r²SCAN+rVV10 gives ThTe(111) deposited on InSe(0001) (P6<sub>3</sub>/mmc) a shortest distance across the interface of 2.84 Å and an interface dipole barrier of -2.54 eV.
HSE06 hybrid DFT gives In in place of Si at the interface of C49-TiSi2(131) on Si(111) (1.3×10¹⁴ per cm²) (remark: a nearly equal site gives another shift; an idealized interface; the same calculation in r2SCAN failed its lab check) an interface segregation energy E<sub>seg</sub> with respect to bulk Si of -1.43 eV, a segregation energy referenced to the C49-TiSi<sub>2</sub> interior (negative favours the interface) of -1.15 eV, a ΔE<sub>part</sub> = E(in C49-TiSi<sub>2</sub>) − E(in Si) of -0.28 eV and an electron barrier change due to interface doping, Φ<sub>Bn</sub>(doped) − Φ<sub>Bn</sub>(clean) of -0.32 eV.
r²SCAN+rVV10 predicts that NbRh<sub>3</sub>(100) deposited on As<sub>2</sub>Te<sub>3</sub>(001) has a shortest distance across the interface of 2.35 Å and an interface dipole barrier of 0.49 eV.
r²SCAN+rVV10 predicts that Al(111) on MgO(110) (rock salt structure) (remark: this method failed a lab check: a work of adhesion's change between two substrates) has a work of separation (WoS) of 2.00 J m-2, a metal–substrate work of adhesion W<sub>a</sub> (not exceeding 2σ_metal) of 2.00 J m-2 and a contact angle θ of 19 °.
r²SCAN with HSE06 band edges gives largely disordered AlCa on amorphous HfO2 with 7 O/nm² between them (remark: a learned potential made the glass; doubtful) a hole injection barrier of 4.626 eV.
r2SCAN meta-GGA predicts that Pt<sub>3</sub>Pb on top of Ge(100) has an interface energy per unit area of -1.06 J m-2.
r²SCAN+rVV10 with HSE06 band edges predicts that I4/mmm TaNi2(110) on P63/mmc TlInS2(0001) (remark: this method failed a lab check: a barrier's change between two metals on one substrate) has an electron injection barrier of -0.15 eV and a hole injection barrier of 0.93 eV.
r²SCAN+rVV10 with HSE06 band edges predicts that the InGaP<sub>2</sub>(100) [zincblende (110)]/Ag<sub>2</sub>SO<sub>4</sub>(011) interface has a barrier height for holes going from InGaP<sub>2</sub> to Ag<sub>2</sub>SO<sub>4</sub> of 1.36 eV and a barrier height for electrons going from Ag<sub>2</sub>SO<sub>4</sub> to InGaP<sub>2</sub> of -0.02 eV.